* rutile VO2, (001) surface, t_film = 4.3 Å: PBE density of states within about 0.2 eV of the Fermi level 0.335 states/eV per atom, spin polarisation near the Fermi level 98.05 %, largest spin moment on one atom 0.644 μB
* NiAg in R-3m, (10-10) surface, t_film = 5.4 Å: PBEsol (remark: doubtful) density of states within about 0.2 eV of the Fermi level 1.365 states/eV per atom
* LiCdPtSn in F-43m, (110) surface, t_film = 6.9 Å: PBEsol (remark: doubtful) density of states within about 0.2 eV of the Fermi level 0.371 states/eV per atom
* Tl, (0001) thin film, approx. thickness 14 Å, In instead of the outermost Tl: PBE density of states within about 0.2 eV of the Fermi level 0.561 states/eV per atom
* MnGe in P2_13, (001) surface, t_film = 9.4 Å: PBE density of states within about 0.2 eV of the Fermi level 0.682 states/eV per atom, spin polarisation near the Fermi level -0.09 %, largest spin moment on one atom 3.145 μB
* TaTiSi2 in Cmmm: PBEsol density of states within about 0.2 eV of the Fermi level 0.559 states/eV per atom, mean Fermi velocity 4.610 10⁵ m/s
* NbRu2Al in Fm-3m, (110) surface, t_film = 8.7 Å: rev-vdW-DF2 density of states within about 0.2 eV of the Fermi level 0.586 states/eV per atom
* TiAu2 in I4/mmm: LDA density of states within about 0.2 eV of the Fermi level 0.710 states/eV per atom, mean Fermi velocity 1.616 10⁵ m/s, largest spin moment on one atom 0.000 μB
* δ-Ni2Al3 in P-3m1, (10-10) surface, t_film = 10.5 Å: LDA density of states within about 0.2 eV of the Fermi level 0.431 states/eV per atom
* bcc In: r2SCAN+D4 density of states within about 0.2 eV of the Fermi level 0.454 states/eV per atom, mean Fermi velocity 15.68 10⁵ m/s
* Cu, (001) film, about 11 Å thick: rSCAN (remark: doubtful) density of states within about 0.2 eV of the Fermi level 0.276 states/eV per atom
* YAgPb in P-62m, (10-10) surface, t_film = 19.6 Å: LDA density of states within about 0.2 eV of the Fermi level 0.259 states/eV per atom
* HfTiCSi in Pmn21: PBEsol density of states within about 0.2 eV of the Fermi level 0.345 states/eV per atom
* PdSe2 in Pa-3, (010) surface, t_film = 12.5 Å: PBEsol density of states within about 0.2 eV of the Fermi level 0.467 states/eV per atom
* TaC, (11-20) thin film, approx. thickness 8 Å, W instead of the outermost Ta: PBE density of states within about 0.2 eV of the Fermi level 0.596 states/eV per atom
* CoAgAl2 in P4/mmm: LDA density of states within about 0.2 eV of the Fermi level 0.436 states/eV per atom, mean Fermi velocity 4.786 10⁵ m/s, spin polarisation near the Fermi level -7.03 %, largest spin moment on one atom 0.431 μB